compound; space group; case; theory; remark; result
Ru2B3; P6_3/mmc, hexagonal; (10-10) in-plane biaxial strain of +1%; PW91; -; near-Fermi-level density of states (DOS, window half-width ≈ 0.2 eV) 0.220 states/eV per atom
Ge2Ti2Te5; P-3m1, trigonal; -; DFT-LDA; -; near-Fermi-level density of states (DOS, window half-width ≈ 0.2 eV) 0.738 states/eV per atom
W3TaSi3Ge; Pmm2, orthorhombic; -; r2SCAN meta-GGA; -; near-Fermi-level density of states (DOS, window half-width ≈ 0.2 eV) 0.487 states/eV per atom
TaNb3C4; P-6m2; +1.6% biaxial strain in the (0001) plane; r2SCAN meta-GGA; doubtful; near-Fermi-level density of states (DOS, window half-width ≈ 0.2 eV) 0.443 states/eV per atom
CuInO2; R3m; -; DFT (PBEsol); -; "near-Fermi-level density of states (DOS, window half-width ≈ 0.2 eV) 0.396 states/eV per atom; Fermi-surface average of vF 1.854 10⁵ m/s"
YMg2; P6_3/mmc, hexagonal; -; DFT-LDA; -; near-Fermi-level density of states (DOS, window half-width ≈ 0.2 eV) 0.910 states/eV per atom
SnZrS2Se2; Cm, monoclinic; (100) in-plane biaxial strain of +1.2%; DFT (PBE); doubtful; near-Fermi-level density of states (DOS, window half-width ≈ 0.2 eV) 0.159 states/eV per atom
Mg2MoN2Cl; P-6m2; -; DFT-LDA; -; near-Fermi-level density of states (DOS, window half-width ≈ 0.2 eV) 0.343 states/eV per atom
Ti2NbVSi4; Pmmm; -1.5% biaxial strain in the (001) plane; DFT (PBEsol); -; "near-Fermi-level density of states (DOS, window half-width ≈ 0.2 eV) 0.588 states/eV per atom; ΔE vs. the undeformed cell 2.803 meV per atom; ⟨σ∥⟩ (tension positive) -2.099 GPa"
NbTiSe3Te; P3m1; -; r2SCAN+rVV10; doubtful: the average over energy may be far from the value at the Fermi level itself, and can even change the other way; near-Fermi-level density of states (DOS, window half-width ≈ 0.2 eV) 0.758 states/eV per atom
rock-salt lanthanum arsenide; Fm-3m, cubic; (110) biaxial strain, ε∥ = -1.5%, ε⊥ = 0; PBE+D4; doubtful; near-Fermi-level density of states (DOS, window half-width ≈ 0.2 eV) 0.121 states/eV per atom
Sn2GeSi; R3m; -; DFT (PBEsol); -; "near-Fermi-level density of states (DOS, window half-width ≈ 0.2 eV) 0.188 states/eV per atom; Fermi-surface average of vF 4.949 10⁵ m/s"
Sn3Mg; Cmmm, orthorhombic; keeping the MgIn3 lattice; revTPSS; doubtful: the k-mesh, or the interpolation on it, may be too coarse; "near-Fermi-level density of states (DOS, window half-width ≈ 0.2 eV) 0.525 states/eV per atom; Fermi-surface average of vF 8.904 10⁵ m/s"
NbTiZr2C2Si2; Pmm2, orthorhombic; (010) in-plane biaxial strain of +1.6%; DFT (PBEsol); -; "near-Fermi-level density of states (DOS, window half-width ≈ 0.2 eV) 0.561 states/eV per atom; ΔE vs. the undeformed cell 7.230 meV per atom; ⟨σ∥⟩ (tension positive) 4.701 GPa"
Ni2FeBe; P4/mmm, tetragonal; -; optB88-vdW; -; "near-Fermi-level density of states (DOS, window half-width ≈ 0.2 eV) 0.525 states/eV per atom; spin polarization near EF -24.37 %; maximum spin magnetic moment on a single atom 2.614 μB"
β-molybdenum digermanide; I4/mmm, tetragonal; (001) in-plane biaxial strain of +1%; DFT (PBEsol); -; "near-Fermi-level density of states (DOS, window half-width ≈ 0.2 eV) 0.241 states/eV per atom; Fermi-surface average of vF 3.924 10⁵ m/s; ΔE vs. the undeformed cell 3.434 meV per atom; ⟨σ∥⟩ (tension positive) 3.693 GPa"